Q: What does r2SCAN + SOC give for C₁₀H₄N₄S₄ in No. 14?
A: The spin splitting of the valence band is 0.00 meV, the α (VB spin splitting) is 0.00 eV Å, the conduction-band spin splitting is 0.00 meV and the conduction band spin splitting parameter αc is 0.00 eV Å.

Task: estimate the r2SCAN + SOC result for CdAlRhS₄ in No. 91.
Answer: spin splitting of the valence band 8 meV, α (VB spin splitting) 0.11 eV Å and conduction-band spin splitting 9 meV

Task: estimate the r2SCAN + SOC result for C₁₀H₁₃N₃O₇ in No. 4.
Answer: spin splitting of the valence band 0.00 meV and conduction-band spin splitting 0.00 meV

Task: estimate the r2SCAN + SOC result for K2Na2TeS in P4mm.
Answer: spin splitting of the valence band 0.00 meV and conduction-band spin splitting 0.00 meV

Q: What does r2SCAN + SOC give for CsK2LaV2O8 in P21/m?
A: The spin splitting of the valence band is 0.00 meV, the α (VB spin splitting) is 0.00 eV Å, the conduction-band spin splitting is 0.00 meV and the conduction band spin splitting parameter αc is 0.00 eV Å.

Task: estimate the r2SCAN + SOC result for skutterudite Sn3Ir2Se3 in R-3.
Answer: spin splitting of the valence band 0.00 meV, α (VB spin splitting) 0.00 eV Å, conduction-band spin splitting 0.00 meV and conduction band spin splitting parameter αc 0.00 eV Å

Q: What does r2SCAN + SOC give for CaAgPaS₄ in No. 74?
A: The spin splitting of the valence band is 0.00 meV, the α (VB spin splitting) is 0.00 eV Å, the conduction-band spin splitting is 0.00 meV and the conduction band spin splitting parameter αc is 0.00 eV Å.

Q: What does r2SCAN + SOC give for CuAsOSe in No. 4?
A: The spin splitting of the valence band is 18 meV, the α (VB spin splitting) is 0.24 eV Å and the conduction-band spin splitting is 22 meV.

Q: What does r2SCAN + SOC give for RbSr(CO₃)F in No. 187?
A: The spin splitting of the valence band is 0.00 meV and the conduction-band spin splitting is 0.00 meV.

Q: What does r2SCAN + SOC give for PaHS2 in R3m?
A: The spin splitting of the valence band is 4 meV and the conduction-band spin splitting is 120 meV.

Task: estimate the r2SCAN + SOC result for NaGeO(AsO₄) in No. 15.
Answer: spin splitting of the valence band 0.00 meV, α (VB spin splitting) 0.00 eV Å, conduction-band spin splitting 0.00 meV and conduction band spin splitting parameter αc 0.00 eV Å

Task: estimate the r2SCAN + SOC result for Ba₆N₃HCl₂ in No. 164.
Answer: spin splitting of the valence band 0.00 meV, α (VB spin splitting) 0.00 eV Å, conduction-band spin splitting 0.00 meV and conduction band spin splitting parameter αc 0.00 eV Å

Q: What does r2SCAN + SOC give for Sr₇GeN₆ in No. 60?
A: The spin splitting of the valence band is 0.00 meV, the α (VB spin splitting) is 0.00 eV Å, the conduction-band spin splitting is 0.00 meV and the conduction band spin splitting parameter αc is 0.00 eV Å.

Task: estimate the r2SCAN + SOC result for Rb₅AsS₄F₂ in No. 38.
Answer: spin splitting of the valence band 0.00 meV and conduction-band spin splitting 0.00 meV

Task: estimate the r2SCAN + SOC result for K3Al2As3 in P21/m.
Answer: spin splitting of the valence band 0.00 meV, α (VB spin splitting) 0.00 eV Å, conduction-band spin splitting 0.00 meV and conduction band spin splitting parameter αc 0.00 eV Å

Q: What does r2SCAN + SOC give for Sr₂CaBi₂ in No. 72?
A: The spin splitting of the valence band is 0.00 meV, the α (VB spin splitting) is 0.00 eV Å, the conduction-band spin splitting is 0.00 meV and the conduction band spin splitting parameter αc is 0.00 eV Å.